Calculated properties

r²SCAN ΔSCF on HSE06 geometries run on SiO2 on polar 4H-SiC surfaces, C atom (bonded to 1 H at 1.08 Å and 3 Si at 1.85 to 1.86 Å; bonded to the added H; 3.9 Å into the 4H-SiC from the interface at the Si face (0001) of 4H-SiC) at a Si vacancy with added 3 H (charge -1; 3.4 Å into the 4H-SiC from the interface at the Si face (0001) of 4H-SiC) in a stack (remark: atoms' shifts narrowly missed their lab check; one small model of the interface) finished: XPS binding-energy shift of C 1s from the same atom's defect-free value = -0.46 eV
ωB97X-D3(BJ) run on vapor-phase conversion of Al(CH3)2Cl and TiCl4 into Al(CH3)Cl2 and Ti(CH3)Cl3 by exchange of ligands finished: entropy of reaction at 298 K and 1 bar = 9.2 J/(mol K), reaction zero-point energy change ΔE_ZPE = -0.6 kJ/mol
ωB97M-V/SMD//B3LYP-D4 with no outer waters run on aqueous conversion of [Ce(C2H3O2)3(H2O)4] (distorted tricapped trigonal prismatic, doublet, ligand bound by 5 carboxyl O) to [Ce(C2H3O2)3(H2O)5] (square antiprismatic, doublet, ligand bound by 3 carboxyl O), balanced by liquid water; ligand, in any protonation state: acetate (remark: not checked against measurements) finished: standard ΔG at 25 °C = 10.7 kJ/mol
LAK on r²SCAN geometries run on amorphous In-Ga-Zn oxide (In:Ga:Zn = 4:1:1), In atom (bonded to 6 O; 3.11 Å from the defect) at interstitial H (charge -1; as H on metal; nearest metals In at 1.8 Å, In at 2.1 Å, Zn at 3.0 Å, In at 3.1 Å and In at 3.4 Å) (remark: such values missed their lab check, which had only other elements; a learned potential made the glass; usually not the lowest form at this charge) finished: quadrupole coupling constant C_Q of ¹¹⁵In = 195 MHz